C2Fe3Ni3 (No. 150) (1/1 SL) was studied in LDA, where its net magnetization equals 0.5 μB/atom.

Within PBEsol, Br2CrFIn (No. 123) is found to have a net magnetization of 0.8 μB/atom.

AuNiPtZn (No. 123) (2/2 SL) was studied in v2-sregTM, where its net magnetization equals 0.2 μB/atom.

Cr6CuPt (No. 115) (2/2 SL) was studied in PBEsol, where its net magnetization equals 0.1 μB/atom.